DFT results

Q: What does PBEsol give for MoCoSi (P-62m) (on the lattice of TiCoSi) (remark: doubtful)?
A: The bulk resistivity at room temperature is 143.6 μΩ cm.

When Mo (Im-3m) is measured, the resistivity is 5 μΩ cm (bcc, 298 K).
Task: estimate the PBEsol result for cubic molybdenum (Im3̄m).
Answer: bulk resistivity at room temperature 5.3 μΩ cm